α-CaF2, interstitial gallium diffusion, path: the lowest for long-range travel, charge +1 / DFT-r2SCAN (remark: a rival form or path lies close; not checked against measurements) / lowest principal value of the saddle's elastic dipole less the ground state's orientation average (positive if it expands the crystal): 0.8 eV / middle principal value of the saddle's elastic dipole less the ground state's orientation average (positive if it expands the crystal): 6.7 eV / highest principal value of the saddle's elastic dipole less the ground state's orientation average (positive if it expands the crystal): 9.7 eV